Within TPSS, monoclinic Zr3CN2 [No. 8] (remark: doubtful: it includes the strain energy of another functional's geometry) is found to have a formation energy of -1.09 eV per atom.

tetragonal InPt6Ge [No. 121] was studied in rev-vdW-DF2 (remark: doubtful: it includes the strain energy of another functional's geometry), where its formation energy equals -0.27 eV per atom.

orthorhombic Cu3Au [No. 47] was studied in GGA-PBEsol, where its formation energy equals -0.02 eV per atom. In the lab, Cu3Au (phase not stated) shows a formation enthalpy of -6.84 kcal/mol (298.15 K).

orthorhombic CaFr2Te2 [No. 72] was studied in GGA-PBEsol, where its formation energy equals -1.19 eV per atom.

tetragonal Ir2CaAs2 [No. 139] was studied in PET-MAD-S 1.6 (machine-learned potential), where its formation energy equals -0.63 eV per atom.

Within HSE, monoclinic TlWOBr4 [No. 12] (remark: doubtful: it includes the strain energy of another functional's geometry) is found to have a formation energy of -0.96 eV per atom.

Within AM05, trigonal Al9IrMo2 [No. 149] is found to have a formation energy of -0.28 eV per atom.

orthorhombic SnCaSSe [No. 25] was studied in HSE, where its formation energy equals -1.31 eV per atom.

hexagonal SrHSBr [No. 186] was studied in RPA@r2SCAN, where its formation energy equals -1.64 eV per atom.

monoclinic ordered Ba2MgSb1.5As0.5 [No. 8] was studied in r²SCAN, where its formation energy equals -1.19 eV per atom.

monoclinic ZrHf2Sc3P6 [No. 12] was studied in r2SCAN+D3(BJ)+SOC (remark: doubtful: it includes the strain energy of another functional's geometry), where its formation energy equals -1.64 eV per atom.

Within r²SCAN, orthorhombic TiZn2O4 [No. 74] (remark: doubtful: two programs disagree under PBEsol) is found to have a formation energy of -2.34 eV per atom. Experimentally, TiZn2O4 (Fd-3m) has a formation enthalpy of -1650 kJ/mol (298 K).